DFT results

Q: What does EV93 give for SbInS3 (space group R3c)?
A: The effective mass of electrons is 2.58 m0.

Q: What does LDA+U give for the zinc bismuth zirconium oxide ZnBi2ZrO6 (space group R3) (remark: doubtful)?
A: The effective mass of electrons is 0.73 m0.

Task: estimate the HSE06 hybrid DFT result for CsIn4I5 (space group I4/m).
Answer: effective mass of electrons 0.47 m0

Task: estimate the r2SCAN meta-GGA result for Na4Se3S (space group P3m1).
Answer: effective mass of electrons 0.37 m0

Q: What does r²SCAN+D3(BJ) give for GaAlBAs3 (space group P3m1)?
A: The effective mass of electrons is 0.13 m0.

Task: estimate the r²SCAN+SOC result for Na4Ag2PSb (space group Amm2) (remark: doubtful).
Answer: effective mass of electrons 0.31 m0

Q: What does DFT-LDA give for the sodium magnesium hydride Na2MgH4 (space group I4/mmm) (remark: doubtful)?
A: The effective mass of electrons is 0.56 m0.

Task: estimate the r2SCAN meta-GGA result for BeAg2SiTe4 (space group I-4).
Answer: effective mass of electrons 0.31 m0

Q: What does r2SCAN meta-GGA give for Au2Ga2SeS3 (space group Cm)?
A: The effective mass of electrons is 0.75 m0.

Task: estimate the AM05 result for LaTeF (space group P63/mmc).
Answer: effective mass of electrons 0.30 m0

Task: estimate the GGA-PBEsol result for ScInS2 (space group P63/mmc) (remark: doubtful: the gap is so narrow that the bands may be inverted).
Answer: effective mass of electrons 0.38 m0

Q: What does mBJ give for In3PAs2 (space group Imm2)?
A: The effective mass of electrons is 0.06 m0.